DFT results

As$_2$CaCd$_2$ (space group P$\bar{3}$m1, #164), at 300 K by r2SCAN → lattice contribution to the thermal conductivity parallel to a 2.5 W/m-K, phonon thermal conductivity along b 2.5 W/m-K, lattice thermal conductivity along [001] 2.1 W/m-K